{"formula": "C₁₈H₁₀Br₂N₂O₂S", "sg": "C2/c, #15", "xc": "r2SCAN+rVV10", "density of states effective mass for electrons [mₑ]": 7.6, "effective density of states in the conduction band at room temperature [cm⁻³]": 5.3e+20, "gap to the next-higher conduction band [eV]": 0.00, "mh* [mₑ]": 3.6, "hole density-of-states effective mass [mₑ]": 4.4, "hole effective density of states (Nv) at room temperature [cm⁻³]": 2.3e+20}
{"formula": "barium calcium copper antimonide (BaCaCuSb₂)", "sg": "Cmc2₁, #36", "xc": "r2SCAN+rVV10", "magnitude of the Ca quadrupole coupling constant [MHz]": 0.795, "highest nuclear quadrupole resonance frequency of calcium [MHz]": 0.154, "electric field gradient (EFG) Vzz at copper nuclei [×10²¹ V/m²]": -1.36, "asymmetry parameter of the electric field gradient at Cu": 0.71, "magnitude of the Cu quadrupole coupling constant [MHz]": 7.25, "highest nuclear quadrupole resonance frequency of copper [MHz]": 3.92}
{"formula": "tungsten manganese phosphide (WMnP)", "sg": "Pnma, #62", "xc": "r2SCAN meta-GGA", "per-atom electron population of the occupied W(5d) states": 5.3, "occupied W 5d band centre relative to EF [eV]": -3.45, "per-atom electron population of the occupied Mn(3d) states": 5.9, "occupied Mn 3d band centre relative to EF [eV]": -2.65, "per-atom electron population of the occupied P(3p) states": 3.6, "occupied P 3p band centre relative to EF [eV]": -6.10}
{"formula": "Ni-Rh-Pt compound NiRhPt₁₄", "sg": "Amm2, #38", "xc": "r2SCAN meta-GGA", "site-resolved magnetic moment (Ni) [Bohr magnetons]": 1.20, "site-resolved magnetic moment (Rh) [Bohr magnetons]": 1.02}